Computed values

- Fm-3m SrF2(110) on Ia-3 La2O3(110): r²SCAN+rVV10 with HSE06 band edges Ev(SrF2) - Ev(La2O3) -3.32 eV, Ec(SrF2) - Ec(La2O3) 0.84 eV
- trigonal CaCd2As2(0001)/fergusonite praseodymium niobate (010): r²SCAN+rVV10 with HSE06 band edges (remark: 4f levels left out) Ev(CaCd2As2) - Ev(PrNbO4) 4.28 eV, Ec(CaCd2As2) - Ec(PrNbO4) -0.05 eV